Formula  Space group  Case  Theory  Remark  Result
rhombohedral SrBiFeTiO6  R3, No. 146  -  B1WC  not the ground state  largest spin moment on one atom 4.125 μB
tetragonal RbMgCuTe2  I-4m2, No. 119  +2% [110] uniaxial strain  DFT-PBEsol  doubtful  hole mass (harmonic mean over directions) 0.526 m_e
monoclinic Ni8In2Sb  C2/m, No. 12  -  SevenNet-0 (machine-learned potential)  -  volume 13.6 Å³/atom
tetragonal Pb2BiTaO6  P4/mmm, No. 123  pressurized to 4 GPa  MS2  -  calculated band gap 0.00 eV
R-phase NiTi  P-3, No. 147  +0.5% [0001] uniaxial strain  EAM (force field)  doubtful  energy relative to the unstrained cell 0.244 meV/atom; uniaxial stress, positive in tension 1.096 GPa
monoclinic Al6N2P3Sb  Pm, No. 6  -  MACE-MPA-0 (machine-learned potential)  -  bulk modulus 94 GPa
trigonal SrTlO6Br  P312, No. 149  -  DFT-PBEsol  doubtful: two programs disagree under PBEsol  calculated smallest direct gap 0.849 eV
trigonal GeSi2  P-3m1, No. 164  -1.2% (0001) biaxial strain  DFT-PBEsol  -  volume 20.6 Å³/atom